Simulation summary

compound & symmetry & method & elastic constant C33 [GPa] & elastic constant C44 [GPa] & Poisson's ratio (Hill average) & longitudinal speed of sound in a polycrystal [km/s] & transverse speed of sound in a polycrystal [km/s] & elastic Debye temperature [K] \\
\hline
NbMoPd & P4/nmm, tetragonal & HSE & 323.6 & 72.47 & 0.345 & 5.730 & 2.790 & 370.2 \\